DFT results

Crystal, Symmetry, Theory, Work function [eV]
(112̄0)-oriented Mn6 Sm1 Sn6 surface, P6/mmm, RPBE, 3.79